Simulation summary

| crystal | symmetry | case | theory | remark | magnetic moment [μB per atom] |
|---|---|---|---|---|---|
| Pd2Ni | - | (001) surface slab, parent-cubic {110} orientation, thickness of about 12 Å, with replacement of the outermost palladium by platinum | mBEEF | - | 0.6 |
| MnTeMoO6 | P21212 | - | r2SCAN+rVV10 | not the ground state | 0.6 |